Simulation summary

| Formula | Symmetry | Functional | Result |
|---|---|---|---|
| Hf₂MoO₆ | P1̄ | r²SCAN+U | unsigned on-site spin magnetic moment (Mo, w/ SOC) 1.15 μB; total spin magnetization with SOC 2.00 μB per formula unit |
| BaSrCrAmO₆ | C2/c | r²SCAN+U | unsigned on-site spin magnetic moment (Cr, w/ SOC) 2.36 μB; unsigned on-site spin magnetic moment (Am, w/ SOC) 3.78 μB |
| WCo₂ | P6₃/mmc | DFT-r2SCAN | unsigned on-site spin magnetic moment (Co, w/ SOC) 1.75 μB; total spin magnetization with SOC 3.44 μB per formula unit |
| Hf₂V₃Mn | R3̄m | DFT-r2SCAN | unsigned on-site spin magnetic moment (V, w/ SOC) 0.97 μB; unsigned on-site spin magnetic moment (Mn, w/ SOC) 2.50 μB; total spin magnetization with SOC 1.49 μB per formula unit |
| Na7US6 | R3 | DFT-r2SCAN | unsigned on-site spin magnetic moment (U, w/ SOC) 1.10 μB |
| Li2FePuO6 | R3 | r²SCAN+U | unsigned on-site spin magnetic moment (Fe, w/ SOC) 3.91 μB; unsigned on-site spin magnetic moment (Pu, w/ SOC) 1.43 μB; total spin magnetization with SOC 5.94 μB per formula unit |
| ScPuO₄ | R3̄m | DFT-r2SCAN | unsigned on-site spin magnetic moment (Pu, w/ SOC) 2.67 μB; total spin magnetization with SOC 2.90 μB per formula unit |
| CeFe₄Sb₁₂ | Im3̄ | DFT-r2SCAN | unsigned on-site spin magnetic moment (Ce, w/ SOC) 1.16 μB |
| AgZn₂WO₆ | P2₁/c | DFT-r2SCAN | unsigned on-site spin magnetic moment (Ag, w/ SOC) 0.38 μB |
| CuIrF₆ | P1̄ | DFT-r2SCAN | unsigned on-site spin magnetic moment (Cu, w/ SOC) 0.74 μB; total spin magnetization with SOC 1.76 μB per formula unit |
| La₃ScSb₂ | Immm | r²SCAN+rVV10 | unsigned on-site spin magnetic moment (Sc, w/ SOC) 0.69 μB; total spin magnetization with SOC 3.07 μB per formula unit |
| NiTi₃Te₆ | R3̄ | DFT-r2SCAN | unsigned on-site spin magnetic moment (Ni, w/ SOC) 0.73 μB; total spin magnetization with SOC 0.31 μB per formula unit |
| Ca₂NiAtO₆ | P2₁/c | r²SCAN+U | unsigned on-site spin magnetic moment (Ni, w/ SOC) 1.59 μB; total spin magnetization with SOC 1.00 μB per formula unit |
| FeIrAl₂ | P4/mmm | DFT-r2SCAN | unsigned on-site spin magnetic moment (Fe, w/ SOC) 2.12 μB |
| K₂Bi₂US₆ | C2/m | r²SCAN+rVV10 | unsigned on-site spin magnetic moment (U, w/ SOC) 1.77 μB |
| Re₂NS₂Cl₁₁ | C2/c | r²SCAN+rVV10 | unsigned on-site spin magnetic moment (Re, w/ SOC) 1.27 μB |
| KGdHgS3 | Cmcm | r²SCAN+rVV10 | unsigned on-site spin magnetic moment (Gd, w/ SOC) 6.94 μB |
| VTe2 | R-3m | r²SCAN+rVV10 | unsigned on-site spin magnetic moment (V, w/ SOC) 1.24 μB |
| SrRuTeO₆ | P312 | DFT-r2SCAN | unsigned on-site spin magnetic moment (Ru, w/ SOC) 1.16 μB |
| Fe3TiSn2(PO4)6 | R3 | r²SCAN+U | unsigned on-site spin magnetic moment (Fe, w/ SOC) 4.01 μB |
| TaV₂Ru | F4̄3m | DFT-r2SCAN | unsigned on-site spin magnetic moment (Ru, w/ SOC) 0.21 μB; total spin magnetization with SOC 0.72 μB per formula unit |
| Hf₂FeRh | P4/mmm | DFT-r2SCAN | unsigned on-site spin magnetic moment (Hf, w/ SOC) 0.19 μB; unsigned on-site spin magnetic moment (Fe, w/ SOC) 1.55 μB; total spin magnetization with SOC 0.82 μB per formula unit |
| Tl₃VCl₇ | Cm | r²SCAN+U+rVV10 | unsigned on-site spin magnetic moment (V, w/ SOC) 1.08 μB; total spin magnetization with SOC 1.00 μB per formula unit |
| Mn₄AuAlC₂ | P6̄m2 | DFT-r2SCAN | unsigned on-site spin magnetic moment (C, w/ SOC) 0.29 μB |
| V₂Pt₃Zn | P4/mmm | DFT-r2SCAN | unsigned on-site spin magnetic moment (V, w/ SOC) 1.42 μB |
| TiTaRhIr | I4̄m2 | DFT-r2SCAN | unsigned on-site spin magnetic moment (Ti, w/ SOC) 0.28 μB |
| Fe3Pt13 | Amm2 | DFT-r2SCAN | unsigned on-site spin magnetic moment (Fe, w/ SOC) 3.43 μB; total spin magnetization with SOC 14.17 μB per formula unit |
| K3PbMn2F9 | P-3m1 | r²SCAN+U | unsigned on-site spin magnetic moment (Mn, w/ SOC) 4.20 μB |
| Pd₃VTe₈ | C2/m | r²SCAN+rVV10 | unsigned on-site spin magnetic moment (V, w/ SOC) 2.02 μB |
| LiNpRh₂ | P4/mmm | DFT-r2SCAN | unsigned on-site spin magnetic moment (Np, w/ SOC) 2.64 μB |
| Mn₆CoPt | P4/mmm | DFT-r2SCAN | unsigned on-site spin magnetic moment (Co, w/ SOC) 1.14 μB; total spin magnetization with SOC 7.11 μB per formula unit |
| RhPt6Au | C2/m | DFT-r2SCAN | unsigned on-site spin magnetic moment (Rh, w/ SOC) 0.87 μB; unsigned on-site spin magnetic moment (Pt, w/ SOC) 0.23 μB; total spin magnetization with SOC 2.21 μB per formula unit |